First-principles data

[BEEF-vdW on rev-vdW-DF2 geometries] unmodified nickel (111), ordered monolayer of the thiol C12H10S (R-SH → RS* + ½ H2, R = biphenyl-4-yl), coverage 3.21 molecules nm⁻², 1 per surface cell (remark: not checked against measurements; uncertain by about 0.2 μB): FM slab spin moment difference, coated minus uncoated = -0.6 μB per molecule